Calculated properties

Crystal & Space group & System & experimental value & Theory & Remark & Result \\
\hline
Mn3Fe6Si2Ge & Immm & - & - & DFT-PBEsol & - & E_form -0.3 eV per atom \\
Ba₂SiO₄ & P2₁/m, no. 11 & - & Ba2SiO4 (Pnma): formation enthalpy -2287.8 kJ/mol, or -3.3874 eV/atom (298 K) & DFT-r2SCAN & - & E_form -3.2 eV per atom \\
VRuPtNi & Pmmm, no. 47 & - & - & DFT-PBEsol & - & density of states within about 0.4 eV of the Fermi energy 0.973 states/eV per atom \\
YAuSi & P63/mmc & neutral Au-on-Si antisite, 24-atom cell & - & HISS & - & density of states within about 0.4 eV of the Fermi energy 0.361 states/eV per atom \\
LiNbO3-type ZnGeO3 & R3c & Ga substituting for Zn, 1 in 8 & - & DFT-r2SCAN & - & a 5.039 Å; lattice constant c 13.26 Å; mean distance between the dopant and its 3 nearest neighbours 1.947 Å; change in average atomic volume 1.957 % \\
IrCuZnGa(1 0 0) slab & I-4m2, no. 119 & 9.5 Å film & - & r2SCAN+SOC & - & density of states within about 0.2 eV of the Fermi energy 0.332 states/eV per atom \\
YPd₂Sn₂(1 0 0) slab & P4/nmm, no. 129 & 4.4 Å film & - & r2SCAN+SOC & - & density of states within about 0.2 eV of the Fermi energy 0.538 states/eV per atom \\
SrMg₉Pd₃ & P-1, no. 2 & V_Pd (q = 0) defect (next to 8 Mg and 2 Pd), 26-atom cell, from the pure elements & - & PET-OMat-S (machine-learned potential) & - & defect formation enthalpy ΔHf 2.4 eV \\
B3 BeSe & - & Sn_Se defect, 1 in 27 & - & DFT (LDA) & doubtful: the moment doesn't fit the electron count, so bands are partly filled on this k-mesh & total magnetization of the cell 1.184 Bohr magnetons; largest atomic spin magnetic moment 0.220 Bohr magnetons \\
Sc3Ir6Al2Ga19 & C2 & close pair & - & DFT-HSE06 & doubtful: it includes the strain energy of another functional's geometry & pair binding energy (negative = bound) -0.265 eV \\
CoPd₇ & Fm-3m, no. 225 & - & - & DFT-r2SCAN & - & largest atomic spin magnetic moment 2.398 Bohr magnetons \\
Ba₃SrRh₄Co₄Sn₈ & I4mm, no. 107 & - & - & r2SCAN+rVV10 & - & E_form -0.4 eV per atom \\
Cd₆S₂Se₃Te & P3m1, no. 156 & Seᵢ (q = 0) defect, 48-atom cell & - & DFT-r2SCAN & - & maximum change in position of a host atom 1.657 Å \\
Sc₄PdGa₃ & Pmm2, no. 25 & V_Ga (q = 0) defect (site 3 of 3), 32-atom cell, from the pure elements & - & GAM & doubtful: it includes the strain energy of another functional's geometry & defect formation enthalpy ΔHf 2.7 eV \\
wolframite-type ScTaO₄ & - & Nb_Ta defect, 1 in 4 & - & DFT (LDA) & doubtful: it includes the strain energy of another functional's geometry & ΔE_sub 0.8 eV \\
MgTe & P42/mnm & (100) surface, 11.6 Å film & - & PET-OMat-S+D3(BJ) (machine-learned potential) & - & surface energy γ 0.3 J/m² \\